{"compound": "h-BN", "space_group": "P63/mmc", "system": "Be on B's site next to N on B's site, at the measured lattice, charge +1", "method": "r²SCAN", "remark": "such values missed their lab check, which had only other elements", "boron 1s initial-state core-level shift (CLS) in binding energy with respect to the pristine crystal, for the one atom with the lower value among 2 inequivalent types 2.2 Å from the center of the defect [eV]": 1.26, "B 1s BE shift vs. defect-free bulk in the initial-state approximation (single atom 2.2 Å from the defect centre, higher-valued of 2 environments at this distance) [eV]": 1.82, "boron 1s initial-state core-level shift (CLS) in binding energy with respect to the pristine crystal, for the one atom with the lower value among 2 inequivalent types 3.3 Å from the center of the defect [eV]": 0.23, "mean B 1s BE shift vs. defect-free bulk in the initial-state approximation (2 atoms 3.3 Å from the defect centre, higher-valued of 2 groups at this distance) [eV]": 1.92, "ΔE_B(B 1s) w.r.t. perfect bulk (initial-state approx., 1 atom, 3.4 Å from defect center) [eV]": 0.27, "boron 1s initial-state core-level shift (CLS) in binding energy with respect to the pristine crystal, for the one atom with the lower value among 2 inequivalent types 3.8 Å from the center of the defect [eV]": 0.05}